DFT results

## Ti2NbAl9 in I4/mmm, neutral niobium-on-titanium antisite, 48-atom simulation cell
r2SCAN+SOC results
electronic DOS in a window of about ±0.4 eV centered on the Fermi energy: 0.314 states/eV per atom